Computed values

P transport along the (11-21)/[1-100] symmetric tilt grain boundary in hexagonal close-packed Ru by DFT (r2SCAN) (remark: this method missed its lab check) → migration barrier of the pair of substitutional P and a vacancy on Ru sites (along [1-100]) 1.50 eV, migration barrier of the pair of substitutional P and a vacancy on Ru sites (along [11-2-6]) 1.58 eV, migration barrier of the P interstitial or interstitialcy (along [1-100]) 1.01 eV, migration barrier of the P interstitial or interstitialcy (along [11-2-6]) 1.11 eV